formula	case	method	remark	result
OH-terminated amorphous HfO2 (6.7 OH nm⁻²)	reaction O-H* + SiMe2(nBu)(NMe2) → O-SiMe2(nBu)* + HNMe2 (SiMe2(nBu)(NMe2) = butyl(dimethylamino)dimethylsilane), 1.19 nm² supercell, gas pressure 10 Pa	transition-state theory on ωB97M-V//r²SCAN+rVV10	not checked against measurements; one patch of a glass that a learned potential made	Ea for desorption of the gaseous product (Arrhenius, 250 °C) 0.74 eV; log10 k in s⁻¹ for the product desorption step at 250 °C 9.4
a-MoO3 surface (4.1 OH nm⁻²) representing the native oxide of molybdenum	reaction C3H9OSi* + H2 → C3H10OSi + H* at a full inhibitor layer of (dimethylamino)trimethylsilane (bound by SiMe3(NMe2) + H* → SiC3H9* + C2H7N; 2.7 per nm²), 1.46 nm² supercell, gas pressure 10 Pa	transition-state theory on optB88-vdW//r²SCAN+rVV10	r2SCAN+rVV10 missed its lab check on layers' densities and losses; one patch of a glass that a learned potential made	Ea for desorption of the gaseous product (Arrhenius, 250 °C) 0.70 eV; log10 k in s⁻¹ for the product desorption step at 250 °C 10.8
OH-terminated amorphous SiO2 (4.1 OH nm⁻²)	reaction O-H* + Ru(EtCp)2 → O-Ru(EtCp)* + EtCpH (Ru(EtCp)2 = bis(ethylcyclopentadienyl)ruthenium) at a full inhibitor layer of butyl(dimethylamino)dimethylsilane (bound by SiMe2(nBu)(NMe2) + H* → SiC6H15* + C2H7N; 2.1 per nm²), less one molecule per cell,, 1.45 nm² supercell, gas pressure 10 Pa	transition-state theory on rev-vdW-DF2//r²SCAN+rVV10	not checked against measurements; one patch of a glass that a learned potential made; the separated products may be too high; the slab has a lower form; with estimated vibrations	Ea for desorption of the gaseous product (Arrhenius, 250 °C) 1.22 eV; log10 k in s⁻¹ for the product desorption step at 250 °C 5.1
bare W(110) surface	reaction [C2H3N3]* + Mo(CO)6 → [C2H3N3]Mo(CO)5* + CO at a full inhibitor layer of 1,2,4-triazole (bound by triazole → C2H3N3*; 2.7 per nm²), 1.48 nm² supercell, gas pressure 10 Pa	transition-state theory on optB88-vdW//r²SCAN+rVV10	not checked against measurements; with estimated vibrations	Ea for desorption of the gaseous product (Arrhenius, 250 °C) 1.62 eV; log10 k in s⁻¹ for the product desorption step at 250 °C 2.4; log10 of the reaction probability at 250 °C -0.3
a-Si3N4 surface bearing 4.3 NH2 groups and 4.3 NH groups per nm²	reaction C5H9O2* + H* → tBuCOOH at a full inhibitor layer of pivalic acid (bound by tBuCOOH + NH2* → C5H9O2* + NH3; 3.4 per nm²), 1.16 nm² periodic slab model	transition-state theory on rev-vdW-DF2//r²SCAN+rVV10	r2SCAN+rVV10 missed its lab check on layers' densities and losses; its edge-sharing tetrahedra may be unusually reactive; one patch of a glass that a learned potential made; the slab has a lower form	Ea for desorption of the gaseous product (Arrhenius, 250 °C) 1.91 eV; log10 k in s⁻¹ for the product desorption step at 250 °C 1.1
a-WO3 surface (4.1 OH nm⁻²) representing the native oxide of tungsten	reaction O-H* + Ru(acac)2(CO)2 → O-Ru(acac)(CO)2* + Hacac (Ru(acac)2(CO)2 = bis(acetylacetonato)dicarbonylruthenium), 1.46 nm² supercell, gas pressure 10 Pa	transition-state theory on rev-vdW-DF2//r²SCAN+rVV10	not checked against measurements; one patch of a glass that a learned potential made	Ea for desorption of the gaseous product (Arrhenius, 250 °C) 0.62 eV; log10 k in s⁻¹ for the product desorption step at 250 °C 12.7
amorphous TiO2 with 4.1 OH per nm²	reaction [C4H9S]* + Ru(tmm)(CO)3 → [C4H9S]Ru(tmm)(CO)2* + CO (Ru(tmm)(CO)3 = tricarbonyl(trimethylenemethane)ruthenium) at a full inhibitor layer of butanethiol (bound by BuSH + OH* → C4H9S* + H2O; 2.7 per nm²), less one molecule per cell,, 1.46 nm² cell, gas at 10 Pa	transition-state theory on optB88-vdW//r²SCAN+rVV10	not checked against measurements; one patch of a glass that a learned potential made; with estimated vibrations	Ea for desorption of the gaseous product (Arrhenius, 250 °C) 0.23 eV; log10 k in s⁻¹ for the product desorption step at 250 °C 12.1
amorphous Al2O3 with 7.2 OH per nm²	reaction Ru(tmm)(CO)3 → Ru(tmm)(CO)2* + CO (Ru(tmm)(CO)3 = tricarbonyl(trimethylenemethane)ruthenium), 1.11 nm² cell, gas at 10 Pa	transition-state theory on ωB97M-V//r²SCAN+rVV10	not checked against measurements; one patch of a glass that a learned potential made; the slab has a lower form	Ea for desorption of the gaseous product (Arrhenius, 250 °C) 0.21 eV; log10 k in s⁻¹ for the product desorption step at 250 °C 12.5
Cu2O(100) with 5.6 bridging OH per 100 Å² (model for the native oxide on copper)	reaction O-H* + WF6 → O-WF5* + HF, 1.43 nm² supercell, gas pressure 10 Pa	transition-state theory on r²SCAN+rVV10	not checked against measurements	Ea for desorption of the gaseous product (Arrhenius, 250 °C) 0.60 eV; log₁₀ of the Arrhenius prefactor for desorption of the gaseous reaction product, in s⁻¹, at 250 °C 15.6; log10 k in s⁻¹ for the product desorption step at 250 °C 9.8
silicon (100) surface, 2×1 dimer reconstruction, with one hydrogen atom on each dimer atom	reaction Si-H* + HfCp(OMe)3 → Si-OMe* + HfH(C5H5)(OMe)2 (HfCp(OMe)3 = (cyclopentadienyl)trimethoxohafnium), 1.18 nm² supercell, gas pressure 10 Pa	transition-state theory on r²SCAN+rVV10	not checked against measurements	Ea for desorption of the gaseous product (Arrhenius, 250 °C) 0.66 eV; log₁₀ of the Arrhenius prefactor for desorption of the gaseous reaction product, in s⁻¹, at 250 °C 19.2; log10 k in s⁻¹ for the product desorption step at 250 °C 12.9
hydroxylated monoclinic ZrO2(-111), with 4.5 bridging OH per nm²	reaction O-H* + MoO2Cl2 → O-MoO2Cl* + HCl at a full inhibitor layer of trimethoxy(propyl)silane (bound by Si(nPr)(OMe)3 + H* → SiC5H13O2* + CH4O; 2.3 per nm²), less one molecule per cell,, 1.33 nm² cell, gas at 10 Pa	transition-state theory on HSE06-D3(BJ)//r²SCAN+rVV10	not checked against measurements; with estimated vibrations	Ea for desorption of the gaseous product (Arrhenius, 400 °C) 0.42 eV; log10 k in s⁻¹ for the product desorption step at 400 °C 12.1
(0001) surface of wurtzite CoO bearing 5.7 bridging OH groups per square nanometre, representing cobalt native oxide	reaction C2H3O2* + H2 → AcOH + H* at a full inhibitor layer of acetic acid (bound by AcOH + OH* → C2H3O2* + H2O; 5.7 per nm²), 1.40 nm² supercell, gas pressure 10 Pa	transition-state theory on rev-vdW-DF2//r²SCAN+rVV10	r2SCAN+rVV10 missed its lab check on layers' densities and losses; this method nearly closes the oxide's gap	Ea for desorption of the gaseous product (Arrhenius, 250 °C) 0.92 eV; log10 k in s⁻¹ for the product desorption step at 250 °C 8.6
OH-terminated amorphous Ta2O5 (4.7 OH nm⁻²)	reaction Mo(CO)6 → Mo(CO)5* + CO, 1.27 nm² supercell, gas pressure 10 Pa	transition-state theory on optB88-vdW//r²SCAN+rVV10	not checked against measurements; one patch of a glass that a learned potential made; the slab has a lower form	Ea for desorption of the gaseous product (Arrhenius, 250 °C) 0.27 eV; log10 k in s⁻¹ for the product desorption step at 250 °C 11.6
clean TiN(100) surface	reaction C2H3O2* + H2O → AcOH + OH* at a full inhibitor layer of acetic acid (bound by AcOH → C2H3O2* + ½ H2; 5.6 per nm²), 1.78 nm² supercell, gas pressure 10 Pa	transition-state theory on rev-vdW-DF2//r²SCAN+rVV10	r2SCAN+rVV10 missed its lab check on layers' densities and losses	Ea for desorption of the gaseous product (Arrhenius, 250 °C) 0.72 eV; log10 k in s⁻¹ for the product desorption step at 250 °C 10.7
Cu(100), with half a layer of Cl in fourfold hollows (c(2×2))	reaction Cl* + H2 → H* + HCl, 1.01 nm² supercell, gas pressure 10 Pa	transition-state theory on rev-vdW-DF2//r²SCAN+rVV10	not checked against measurements	Ea for desorption of the gaseous product (Arrhenius, 250 °C) 0.07 eV; log10 k in s⁻¹ for the product desorption step at 250 °C 12.1
bare Mo(110) surface	reaction C7H5O* + H2 → benzaldehyde + H* at a full inhibitor layer of benzaldehyde (bound by benzaldehyde → C7H5O* + ½ H2; 2.0 per nm²), 1.54 nm² supercell, gas pressure 10 Pa	transition-state theory on r²SCAN+rVV10	this method missed its lab check on layers' densities and losses	Ea for desorption of the gaseous product (Arrhenius, 250 °C) 4.09 eV; log₁₀ of the Arrhenius prefactor for desorption of the gaseous reaction product, in s⁻¹, at 250 °C 19.7; log10 k in s⁻¹ for the product desorption step at 250 °C -19.7